With rev-vdW-DF2, we obtain for CdPbMg2O4 [Pmm2, orthorhombic] a formation energy of -1.7 eV per atom. Calculations on Pr2Zr2O5S2 [I4/mmm, tetragonal] with r2SCAN (remark: doubtful: it includes the strain energy of another functional's geometry) yield a formation energy of -3.5 eV per atom. With MACE-MPA-0 (machine-learned potential), we obtain for Ba2AgB2O6 [C2/m, monoclinic] a formation energy of -2.4 eV per atom. Calculations on ScBi [P213, cubic] with vdW-DF-cx (remark: doubtful: it includes the strain energy of another functional's geometry) yield a formation energy of -0.6 eV per atom. Calculations on Ba2Ca2As2O [I4/mmm, tetragonal] with r2SCAN yield a formation energy of -2.0 eV per atom. With LDA, we obtain for Cs2GeClBr5 [I4mm, tetragonal] (remark: doubtful: it includes the strain energy of another functional's geometry) a formation energy of -1.5 eV per atom. With PBEsol, we obtain for ScInO3 [R-3] a formation energy of -2.6 eV per atom. With PBEsol, we obtain for Mg2Zn2S3Se [P3m1, trigonal] a formation energy of -1.1 eV per atom. Calculations on TiMo2TaSe8 [P-6m2] with r²SCAN+rVV10 yield a formation energy of -0.9 eV per atom. Calculations on V2WMn2 [R-3m, rhombohedral] with MACE-MPA-0 (machine-learned potential) yield a formation energy of -0.1 eV per atom. With r2SCAN, we obtain for TaCo3 [I4/mmm, tetragonal] a formation energy of 0.0 eV per atom. With LDA, we obtain for Hg3SnS4 [Pm-3m, cubic] a formation energy of -0.6 eV per atom. Calculations on KInBa2Br6 [R3, rhombohedral] with PBEsol yield a formation energy of -1.9 eV per atom. Calculations on In2AlPAs2 [P-3m1, trigonal] with RPA@r²SCAN yield a formation energy of -0.1 eV per atom. Calculations on Cu2InSn [Cmmm, orthorhombic] with LDA (remark: doubtful: it includes the strain energy of another functional's geometry) yield a formation energy of 0.2 eV per atom. With r2SCAN, we obtain for Cr2Ru5Rh5 [P-4m2, tetragonal] a formation energy of 0.1 eV per atom.